We ran DFT (r2SCAN) on interstitial He at the I2 stacking fault on (0001) in CdS in P63mc (charge 0) and found that its Bader charge of He at the lowest-energy site in the fault is -0.05 e, its d_NN(He), lowest-energy fault site is 2.609 Å, its net atomic charge of He from Bader analysis, far from the fault is -0.05 e, its distance between He and its closest neighboring atom, far from the fault is 2.719 Å and its V_rel (far from the fault) is 2.9 Å3.

When one He atom in B- and P-doped silica glass with B:P:Si = 3:2:14 (simulated as Si28B6P4O75) (at one cell's bottleneck, in a ring of 5 Si, 1 B, 1 P and 7 O atoms, centred 2.23 Å from the nearest atom of the undisturbed glass, closest contact He to B 2.41 Å, at the transition state) is calculated with r²SCAN+rVV10 (remark: the glass is a bond-switching model), the Bader atomic charge Q(He) is -0.01 e, the maximum host-atom displacement is 0.20 Å and the E_strain (glass) is 0.04 eV.

We ran r²SCAN+rVV10 on one He atom in HfO2 in non-crystalline form (at one cell's lowest site, centred 2.35 Å from the nearest atom of the undisturbed glass, closest contact He to O 2.40 Å, at rest) (remark: a learned potential made the glass) and found that its Bader atomic charge Q(He) is -0.03 e, its maximum host-atom displacement is 0.06 Å and its E_strain (glass) is 0.01 eV.

We ran r²SCAN+rVV10 on one He atom in a-SiC:H with 42 at.% H (modeled as Si40C44H60) (at one cell's bottleneck, in a ring of 14 Si and 14 C atoms, centred 1.23 Å from the nearest atom of the undisturbed glass, closest contact He to H 1.78 Å, at the transition state) (remark: the glass is a bond-switching model) and found that its Bader atomic charge Q(He) is -0.03 e, its maximum host-atom displacement is 0.69 Å and its E_strain (glass) is 0.28 eV.

We ran r²SCAN+rVV10 on one He atom in Ga2O3 in non-crystalline form (at one cell's lowest site, centred 2.51 Å from the nearest atom of the undisturbed glass, closest contact He to O 2.54 Å, at rest) (remark: a learned potential made the glass) and found that its Bader atomic charge Q(He) is -0.02 e, its maximum host-atom displacement is 0.08 Å and its E_strain (glass) is 0.01 eV.

When one He atom in Si4O5N2 in non-crystalline form (at one cell's lowest site, centred 2.78 Å from the nearest atom of the undisturbed glass, closest contact He to O 2.80 Å, at rest) is calculated with r²SCAN+rVV10 (remark: a learned potential made the glass), the Bader atomic charge Q(He) is -0.01 e, the maximum host-atom displacement is 0.02 Å and the E_strain (glass) is 0.00 eV.

We ran r²SCAN+rVV10 on one He atom in amorphous silicon oxyfluoride (SiOF) whose F atomic fraction is 7% (represented by Si36F8O68) (at one cell's bottleneck, in a ring of 7 Si and 7 O atoms, centred 2.1 Å from the nearest atom of the undisturbed glass, closest contact He to O 2.37 Å, at the transition state) (remark: the glass is a bond-switching model) and found that its Bader atomic charge Q(He) is -0.01 e, its maximum host-atom displacement is 0.33 Å and its E_strain (glass) is 0.07 eV.

We ran DFT (r2SCAN) on the He_i defect in titanium disilicide (TiSi2) in Fddd (another low site, He next to 2 Ti and 1 Si, 1.34 Å from the nearest ideal Si site) and found that its partial charge on helium from Bader analysis is -0.15 e and its He Bader volume is 4.0 Å3.

We ran r²SCAN+rVV10 on one He atom in organosilicate glass (SiCOH) with CH3/Si = 1 (Si22C22O33H66 model) (at one cell's lowest site, centred 2.59 Å from the nearest atom of the undisturbed glass, closest contact He to H 2.63 Å, at rest) (remark: the glass is a bond-switching model) and found that its Bader atomic charge Q(He) is -0.01 e, its maximum host-atom displacement is 0.09 Å and its E_strain (glass) is 0.00 eV.

When one He atom in densified amorphous SiO2 (at one cell's bottleneck, in a ring of 8 Si and 8 O atoms, centred 1.93 Å from the nearest atom of the undisturbed glass, closest contact He to O 2.23 Å, at the transition state) is calculated with r²SCAN+rVV10 (remark: the glass is a bond-switching model), the Bader atomic charge Q(He) is -0.02 e, the maximum host-atom displacement is 0.37 Å and the E_strain (glass) is 0.17 eV.

We ran r²SCAN+rVV10 on one He atom in HfAl2O5 in non-crystalline form (at one cell's lowest site, centred 2.44 Å from the nearest atom of the undisturbed glass, closest contact He to O 2.51 Å, at rest) (remark: a learned potential made the glass) and found that its Bader atomic charge Q(He) is -0.03 e, its maximum host-atom displacement is 0.07 Å and its E_strain (glass) is 0.02 eV.

When one He atom in ZrO2 in non-crystalline form (at one cell's lowest site, centred 2.38 Å from the nearest atom of the undisturbed glass, closest contact He to O 2.41 Å, at rest) is calculated with r²SCAN+rVV10 (remark: a learned potential made the glass), the Bader atomic charge Q(He) is -0.03 e, the maximum host-atom displacement is 0.06 Å and the E_strain (glass) is 0.01 eV.